DFT results

Formula & Space group & Functional & Result \\
\hline
K2TaF7 & P21/c & r2SCAN meta-GGA & computed min. direct gap (incl. SOC) 6.30 eV \\
CuBe2Cl6 & C2/c, No. 15 & r2SCAN+U+rVV10 & net spin moment 0.0 Bohr magnetons per atom \\
C8H24AlGe2P & P-1, No. 2 & HSE06 hybrid DFT & computed band gap 4.9 eV \\
NiPt2Sn4 & R-3m, No. 166 & r2SCAN meta-GGA & 3d-projected local density of states at the Fermi level per eV per nickel atom 0.47; 5d-projected local density of states at the Fermi level per eV per platinum atom 0.18; 5s-projected local density of states at the Fermi level per eV per tin atom 0.058; 5p-projected local density of states at the Fermi level per eV per tin atom 0.26 \\
AgPdGaO4 & Imma, No. 74 & r2SCAN meta-GGA & cell volume per atom 12 Å3/atom \\
MnZr3S6 & Cmc21, No. 36 & HSE06 hybrid DFT & computed band gap 0.0 eV \\
Hg3Tl4S2 & C2/m, No. 12 & r2SCAN+rVV10 & E_f -0.2 eV/atom \\
Li2SnN2 & P-3m1, No. 164 & r2SCAN+SOC & valence-band spin-splitting energy 0.00 meV; valence-band linear Rashba/Dresselhaus spin-splitting coefficient 0.00 eV Å; conduction-band spin splitting 0.00 meV; conduction-band spin-splitting coefficient α 0.00 eV Å \\
ScNb4Te8 & P63/mmc, No. 194 & HSE06 hybrid DFT & computed electronic band gap Eg with SOC included 0.00 eV \\
V7Au & Pm-3 & r2SCAN meta-GGA & volume-normalized absorption cross section of a small nanosphere in water (400–700 nm) 12 μm²/μm³; volume-normalized absorption cross section of a small nanosphere in water (700–1350 nm) 2.9 μm²/μm³ \\
K3NbO3S & P21/m, No. 11 & r2SCAN meta-GGA & average K Bader charge 0.85 e; average Nb Bader charge 2.46 e; average O Bader charge -1.24 e; average S Bader charge -1.29 e \\
BiRuO4 & Cmcm, No. 63 & HSE06 hybrid DFT & computed band gap 2.0 eV \\